Computed values

rVV10 predicts that monoclinic PbSi7C2 (Cm, monoclinic) has a density of states within about 0.2 eV of the Fermi energy of 0.057 states/eV per atom.